## Pt2AlSn4 (space group No. 166)
DFT-r2SCAN results
ε2 at 3 eV excluding the intraband (Drude) term: 15
ε2 at 5 eV excluding the intraband (Drude) term: 6.8

## YIrSn (space group P-62m)
DFT-r2SCAN results
ε2 at 3 eV excluding the intraband (Drude) term: 17
ε2 at 5 eV excluding the intraband (Drude) term: 11

## HfZrSbP (space group No. 186)
DFT-r2SCAN results
ε2 at 3 eV excluding the intraband (Drude) term: 18
ε2 at 5 eV excluding the intraband (Drude) term: 8.9

## Sr5PdAu2 (space group I4/mcm)
DFT-r2SCAN results
ε2 at 0.5 eV excluding the intraband (Drude) term: 49
ε2 at 0.75 eV excluding the intraband (Drude) term: 41
ε2 at 1 eV excluding the intraband (Drude) term: 40
ε2 at 1.25 eV excluding the intraband (Drude) term: 26
ε2 at 1.5 eV excluding the intraband (Drude) term: 21
ε2 at 2 eV excluding the intraband (Drude) term: 8.4

## YAlB4 (space group No. 55)
DFT-r2SCAN results
ε2 at 3 eV excluding the intraband (Drude) term: 11
ε2 at 5 eV excluding the intraband (Drude) term: 9.3

## Sc2MgPt (space group No. 123)
DFT-r2SCAN results
ε2 at 3 eV excluding the intraband (Drude) term: 6.6
ε2 at 5 eV excluding the intraband (Drude) term: 11

## Tl2PbS2 (space group No. 164)
r²SCAN+rVV10 results
ε2 at 0.5 eV excluding the intraband (Drude) term: 0.01
ε2 at 0.75 eV excluding the intraband (Drude) term: 0.31
ε2 at 1 eV excluding the intraband (Drude) term: 0.43
ε2 at 1.25 eV excluding the intraband (Drude) term: 2.3
ε2 at 1.5 eV excluding the intraband (Drude) term: 3.4
ε2 at 2 eV excluding the intraband (Drude) term: 8.5

## ordered Mg3In0.5Ga0.5 (space group No. 123)
DFT-r2SCAN results
ε2 at 0.5 eV excluding the intraband (Drude) term: 55
ε2 at 0.75 eV excluding the intraband (Drude) term: 29
ε2 at 1 eV excluding the intraband (Drude) term: 41
ε2 at 1.25 eV excluding the intraband (Drude) term: 57
ε2 at 1.5 eV excluding the intraband (Drude) term: 36
ε2 at 2 eV excluding the intraband (Drude) term: 16

## Ba2GaBiP (space group No. 11)
r²SCAN+rVV10 results
ε2 at 3 eV excluding the intraband (Drude) term: 9.0
ε2 at 5 eV excluding the intraband (Drude) term: 7.3

## Mn2Co2NiRhAl2 (space group No. 115)
DFT-r2SCAN results
ε2 at 0.5 eV excluding the intraband (Drude) term: 35
ε2 at 0.75 eV excluding the intraband (Drude) term: 25
ε2 at 1 eV excluding the intraband (Drude) term: 20
ε2 at 1.25 eV excluding the intraband (Drude) term: 16
ε2 at 1.5 eV excluding the intraband (Drude) term: 15
ε2 at 2 eV excluding the intraband (Drude) term: 22

## LaIr2GaSn (space group No. 129)
DFT-r2SCAN results
ε2 at 0.5 eV excluding the intraband (Drude) term: 46
ε2 at 0.75 eV excluding the intraband (Drude) term: 27
ε2 at 1 eV excluding the intraband (Drude) term: 18
ε2 at 1.25 eV excluding the intraband (Drude) term: 27
ε2 at 1.5 eV excluding the intraband (Drude) term: 24
ε2 at 2 eV excluding the intraband (Drude) term: 20

## Mg5Pd6Ga (space group No. 71)
DFT-r2SCAN results
ε2 at 0.5 eV excluding the intraband (Drude) term: 81
ε2 at 0.75 eV excluding the intraband (Drude) term: 22
ε2 at 1 eV excluding the intraband (Drude) term: 9.7
ε2 at 1.25 eV excluding the intraband (Drude) term: 5.8
ε2 at 1.5 eV excluding the intraband (Drude) term: 4.7
ε2 at 2 eV excluding the intraband (Drude) term: 6.0

## Ba3Pt8Ga (space group No. 160)
DFT-r2SCAN results
ε2 at 3 eV excluding the intraband (Drude) term: 15
ε2 at 5 eV excluding the intraband (Drude) term: 7.3

## Pd12GaSb3 (space group No. 123)
DFT-r2SCAN results
ε2 at 0.5 eV excluding the intraband (Drude) term: 36
ε2 at 0.75 eV excluding the intraband (Drude) term: 25
ε2 at 1 eV excluding the intraband (Drude) term: 32
ε2 at 1.25 eV excluding the intraband (Drude) term: 40
ε2 at 1.5 eV excluding the intraband (Drude) term: 43
ε2 at 2 eV excluding the intraband (Drude) term: 34

## CaZn2Al2 (space group No. 139)
DFT-r2SCAN results
ε2 at 3 eV excluding the intraband (Drude) term: 16
ε2 at 5 eV excluding the intraband (Drude) term: 4.4

## GdCu4Ag (space group No. 216)
DFT-r2SCAN results
ε2 at 3 eV excluding the intraband (Drude) term: 9.2
ε2 at 5 eV excluding the intraband (Drude) term: 6.9

## IrPtZn6 (space group No. 69)
DFT-r2SCAN results
ε2 at 3 eV excluding the intraband (Drude) term: 12
ε2 at 5 eV excluding the intraband (Drude) term: 9.4

## Sc2Pd4GaAl (space group No. 123)
DFT-r2SCAN results
ε2 at 0.5 eV excluding the intraband (Drude) term: 37
ε2 at 0.75 eV excluding the intraband (Drude) term: 22
ε2 at 1 eV excluding the intraband (Drude) term: 22
ε2 at 1.25 eV excluding the intraband (Drude) term: 29
ε2 at 1.5 eV excluding the intraband (Drude) term: 14
ε2 at 2 eV excluding the intraband (Drude) term: 5.8

## CsIn2Bi2 (space group No. 139)
r²SCAN+rVV10 results
ε2 at 0.5 eV excluding the intraband (Drude) term: 3.5
ε2 at 0.75 eV excluding the intraband (Drude) term: 3.1
ε2 at 1 eV excluding the intraband (Drude) term: 3.9
ε2 at 1.25 eV excluding the intraband (Drude) term: 4.2
ε2 at 1.5 eV excluding the intraband (Drude) term: 5.6
ε2 at 2 eV excluding the intraband (Drude) term: 16

## Mn2Te3 (space group No. 193)
DFT-r2SCAN results
ε2 at 3 eV excluding the intraband (Drude) term: 6.7
ε2 at 5 eV excluding the intraband (Drude) term: 5.9

## YGaAl4 (space group Immm)
DFT-r2SCAN results
ε2 at 3 eV excluding the intraband (Drude) term: 16
ε2 at 5 eV excluding the intraband (Drude) term: 4.7

## Ba3Bi4 (space group Cmcm)
r²SCAN+rVV10 results
ε2 at 3 eV excluding the intraband (Drude) term: 11
ε2 at 5 eV excluding the intraband (Drude) term: 6.3

## Y2AgBi4 (space group No. 115)
r²SCAN+rVV10 results
ε2 at 0.5 eV excluding the intraband (Drude) term: 60
ε2 at 0.75 eV excluding the intraband (Drude) term: 32
ε2 at 1 eV excluding the intraband (Drude) term: 25
ε2 at 1.25 eV excluding the intraband (Drude) term: 20
ε2 at 1.5 eV excluding the intraband (Drude) term: 13
ε2 at 2 eV excluding the intraband (Drude) term: 13

## TiTa4W3 (space group No. 47)
DFT-r2SCAN results
ε2 at 0.5 eV excluding the intraband (Drude) term: 105
ε2 at 0.75 eV excluding the intraband (Drude) term: 73
ε2 at 1 eV excluding the intraband (Drude) term: 47
ε2 at 1.25 eV excluding the intraband (Drude) term: 23
ε2 at 1.5 eV excluding the intraband (Drude) term: 17
ε2 at 2 eV excluding the intraband (Drude) term: 15